DFT-r2SCAN gives a Bi substitutional on Ge in AsGe$_2$Ni$_9$ in #123 (1 in 8) an energy of substitution of 2.3 eV.

DFT-HSE06 gives a Cd substitutional on In in In$_2$ScZr$_9$ in #123 (1 in 8) (remark: doubtful: it includes the strain energy of another functional's geometry) an energy of substitution of 0.8 eV.

DFT-HSE06 gives a Ca substitutional on Sc (9-fold site) in N$_2$Sc$_4$Te$_3$ in #62 (1 in 16) (remark: doubtful: it includes the strain energy of another functional's geometry) an energy of substitution of 1.9 eV.

DFT-PBEsol gives Pt substituting for Ir in Mg5IrPd4 in P4/mmm (1 in 4) an energy of substitution of -1.2 eV.

PET-OMat-S (machine-learned potential) gives a Cd substitutional on Mg in LaMgSn$_2$ in #121 (1 in 8) an energy of substitution of 0.2 eV.

DFT-PBEsol gives a Cu substitutional on Au (14-fold site) in Au$_4$Ca$_3$Sn in #166 (1 in 16) an energy of substitution of 1.2 eV.

DFT-r2SCAN predicts that Bi substituting for Ti (5-fold site) in TiO2(B) in C2/m (1 in 12) has an energy of substitution of 8.4 eV.

DFT-r2SCAN gives a Sn substitutional on Ta in rhombohedral double perovskite Ba$_2$BiO$_6$Ta (1 in 4) an energy of substitution of 6.1 eV.